First-principles data

With PET-OMat-S (machine-learned potential), we obtain for cubic antiperovskite Ca3GeO (space group Pm-3m) (+1.5% strain along [001], no Poisson relaxation) (remark: without LO-TO splitting) a maximum zone-center phonon frequency (no LO-TO splitting) of 323 cm⁻¹.